HSE06 run on o-HfO2 (space group Pca21), substitutional Sr impurity at the Hf site next to a substitutional N impurity at the O site (SrHf–NO), charge 0, spin 1/2, on the O site with 3 Hf at a mean 2.10 Å, about C1 symmetry, nucleus: O with 1 N at 1.38 Å and 4 Hf at 2.25 to 2.66 Å, 1.38 Å from the atom with the most spin (remark: the electron may be partly the host's own) finished: isotropic hyperfine parameter a for ¹⁷O = -14.5 MHz, ¹⁷O dipolar hyperfine coupling T (A∥ = a_iso + 2T) = -26.6 MHz, oxygen-17 quadrupole coupling constant (QCC) = -11.7 MHz, asymmetry of the EFG tensor = 0.49, net spin within the atom's Voronoi cell = 0.144 electrons, site-projected net spin of s character (PAW sphere) = 0.002 electrons
HSE06 on r2SCAN geometries run on initially bare α-quartz SiO2(0001), closed by siloxane bridges, then modified (added HF: 3.5 per nm²), recoil ejection of SiF(OH) from the surface, kick along the outward normal to the group SiF(OH) as a whole, which has 2 Si-O bonds to the surface and whose Si lies 2.08 Å below the highest atom, 1.44 nm² cell at 0 K (remark: not checked against measurements) finished: frozen-geometry removal energy E_rem of neutral SiF(OH) = 10.80 eV
optB88-vdW//rev-vdW-DF2 run on reaction Rh(hfac)(CO)2* → Rh(hfac)(CO)* + CO* on Rh(111) precovered with 2.5 CH3 per nm², 1.57 nm² cell, hfac: hexafluoroacetylacetonate (remark: the same calculation in rev-vdW-DF2 missed its lab check on clean surfaces' barriers; the search may have missed a lower arrangement of the layer) finished: forward activation barrier from the adsorbed reactant = 0.24 eV, ETS relative to the gas-phase reactant = -3.43 eV, change in transition-state energy from the clean surface, with both energies relative to the gas = -0.39 eV